DFT results

When an ordered monolayer of the carboxylic acid C12H25NO2 (R-COOH → RCOO* + H*, R = 11-aminoundecyl, H* on a surface anion) on bare monoclinic HfO2(-111) (2.29 molecules per nm², 1 per cell) is calculated with rev-vdW-DF2 (remark: this kind of calculation missed its lab check; such tilts were far too large), the cant angle of the chains from the surface normal is 67 deg. We ran rev-vdW-DF2 on an ordered monolayer of the carboxylic acid C12H24O2 (R-COOH → RCOO* + ½ H2, R = undecyl) on bare Ir(111) substrate (molecular coverage 5.24 nm⁻², 1 per periodic cell) (remark: this kind of calculation missed its lab check; such tilts were far too large) and found that its cant angle of the chains from the surface normal is 14 deg. When an ordered monolayer of the sulfonic acid C4H10O3S (R-SO3H → RSO3* + H*, R = butyl, H* on a surface anion) on unpassivated (010) face of β-Ga₂O₃ (molecular coverage 1.46 nm⁻², 1 per periodic cell) is calculated with rev-vdW-DF2 (remark: this kind of calculation missed its lab check; such tilts were far too large), the cant angle of the chains from the surface normal is 82 deg. We ran rev-vdW-DF2 on an ordered monolayer of the amine C12H27N (R-NH2 → RNH2*, R = dodecyl) on clean RuAl(110) (molecular coverage 3.99 nm⁻², 1 per periodic cell) (remark: this kind of calculation missed its lab check; r2SCAN+rVV10's magnetism here may be an artefact; such tilts were far too large) and found that its cant angle of the chains from the surface normal is 48 deg. When an ordered monolayer of the carboxylic acid C12H24O2 (R-COOH → RCOO* + H*, R = undecyl, H* on a surface anion) on pristine (110) surface of rutile TiO₂ (molecular coverage 2.61 nm⁻², 1 per periodic cell) is calculated with rev-vdW-DF2 (remark: this kind of calculation missed its lab check; sensitive to the slab's thickness; such tilts were far too large), the cant angle of the chains from the surface normal is 64 deg. We ran rev-vdW-DF2 on an ordered monolayer of the amine C10H6F17N (R-NH2 → RNH2*, R = 1H,1H,2H,2H-perfluorodecyl) on bare Au(111) substrate (molecular coverage 2.75 nm⁻², 1 per periodic cell) (remark: this kind of calculation missed its lab check; such tilts were far too large; without the herringbone reconstruction) and found that its cant angle of the chains from the surface normal is 51 deg.